formula  space group  functional  result
monoclinic CaCuMgF$_{6}$  C2/c  r2SCAN+U  field gradient Vzz (Ca) 1.69 ×10²¹ V/m²; field gradient's asymmetry (Ca) 0.63; quadrupole coupling size (Ca) 1.67 MHz; highest NQR line (Ca) 0.343 MHz; field gradient Vzz (Cu) 30.3 ×10²¹ V/m²; field gradient's asymmetry (Cu) 0.06
hexagonal Sc$_{2}$S  P6$_{3}$/mmc  r²SCAN  net moment 0.48 μB per atom
rhombohedral Lu  R$\bar{3}$m  r²SCAN  mean Bader basin volume (Lu) 28.9 Å³
monoclinic C$_{10}$H$_{10}$O$_{12}$Zn$_{2}$  P2$_{1}$/c  r2SCAN+rVV10  mean electron mass 2.60 electron masses
trigonal NdCrTeO$_{6}$  P$\bar{3}$1c  r2SCAN+U  bulk modulus 154 GPa
hexagonal Ba$_{3}$CoN$_{3}$  P6$_{3}$/m  r²SCAN  mean Bader charge (Ba) 1.28 e; mean Bader charge (Co) 0.79 e; mean Bader charge (N) -1.54 e
orthorhombic La$_{2}$ZrTe$_{5}$  Pnma  r2SCAN+rVV10  hole mass (along c) 0.30 m_e; hole mass (along b) 0.37 m_e; hole mass (along a) 0.82 m_e
Tl5I2Cl3  C2/m  r2SCAN+rVV10  mean electron mass 0.34 electron masses
orthorhombic NiZrS$_{2}$  Pnma  r²SCAN  reflectance (450 nm) 37 %; reflectance (550 nm) 37 %; reflectance (633 nm) 42 %; reflectance (650 nm) 42 %
rhombohedral SrHgAl$_{2}$Br$_{8}$  R$\bar{3}$  r2SCAN+rVV10  mean Bader charge (Sr) 1.62 e; mean Bader charge (Hg) 0.00 e; mean Bader charge (Al) 2.36 e; mean Bader charge (Br) -0.79 e
trigonal CaLaPt$_{2}$Si$_{2}$  P$\bar{3}$m1  r²SCAN  states at Fermi level with spin-orbit coupling 0.69 per eV per atom; cohesive energy with spin-orbit coupling 5.35 eV/atom
Cs2Cd2AsP  P4mm  r2SCAN+rVV10  electron density of states mass 0.35 m_e; effective density of conduction states at 300 K 5.3e+18 per cm³; distance to the next conduction band 0.53 eV; hole mass 0.52 m_e; hole density of states mass 1.6 m_e; effective density of valence states at 300 K 5.1e+19 per cm³